DFT results

Calculations on bis(cyclopentadienyl)nickel adsorbed on a full inhibitor layer of (dimethylamino)trimethylsilane (bound by SiMe3(NMe2) + H* → SiC3H9* + C2H7N; 2.8 per nm²), less one molecule per cell, on a-SiO2 with an OH site density of 4.1 sites/nm² (1.45 nm² cell, gas at 10 Pa) with transition-state theory on optB88-vdW//r2SCAN+rVV10 (remark: not checked against measurements; one patch of a glass that a learned potential made; the slab has a lower form; with estimated vibrations) yield a base-10 logarithm of the equilibrium fractional coverage of the intact adsorbate at 250 °C, without reactions of -4.4.

With transition-state theory on r2SCAN+rVV10, we obtain for H2 adsorbed on a full inhibitor layer of hexafluoroacetylacetone (enol) (bound by Hhfac → C5HO2F6* + ½ H2; 2.8 per nm²) on pristine TiN(100) (1.78 nm² cell, gas at 10 Pa) (remark: this method missed its lab check on layers' densities and losses) a base-10 logarithm of the equilibrium fractional coverage of the intact adsorbate at 250 °C, without reactions of -8.1.

Calculations on bis(ethylcyclopentadienyl)ruthenium adsorbed on a full inhibitor layer of 1-hexene (bound by BuCHCH2 → C6H11* + ½ H2; 2.7 per nm²) on bare Cu(111) (1.48 nm² cell, gas at 10 Pa) with transition-state theory on optB88-vdW//r2SCAN+rVV10 (remark: not checked against measurements; with estimated vibrations) yield a base-10 logarithm of the equilibrium fractional coverage of the intact adsorbate at 250 °C, without reactions of -4.6.

Calculations on HfCl4 adsorbed on a full inhibitor layer of butanethiol (bound by BuSH + OH* → C4H9S* + H2O; 3.8 per nm²) on hydroxylated monoclinic HfO2(-111) surface with 2.3 terminal and 2.3 bridging OH groups per nm² (1.31 nm² cell, gas at 10 Pa) with transition-state theory on rev-vdW-DF2//r2SCAN+rVV10 (remark: not checked against measurements; it binds more strongly between the inhibitors; rates may be too high at low temperature; with estimated vibrations) yield a base-10 logarithm of the equilibrium fractional coverage of the intact adsorbate at 250 °C, without reactions of -7.3.

Calculations on triethylaluminium adsorbed on a full inhibitor layer of aniline (bound by aniline → C6H6N* + ½ H2; 2.7 per nm²), less one molecule per cell, on clean W(110) (1.48 nm² cell, gas at 10 Pa) with transition-state theory on optB88-vdW//r2SCAN+rVV10 (remark: not checked against measurements; with estimated vibrations) yield a base-10 logarithm of the equilibrium fractional coverage of the intact adsorbate at 250 °C, without reactions of 0.0.

With transition-state theory on optB88-vdW//r2SCAN+rVV10, we obtain for RuO4 adsorbed on a full inhibitor layer of diethyl sulfide (bound by Et2S → C2H5S* + C2H5*; 2.5 per nm²) on clean Ru(0001) (1.57 nm² cell, gas at 10 Pa) (remark: not checked against measurements; the adsorbed precursor has a lower state, perhaps behind a barrier; the inhibitors move aside, over an unknown barrier; with estimated vibrations) a base-10 logarithm of the equilibrium fractional coverage of the intact adsorbate at 250 °C, without reactions of 0.0.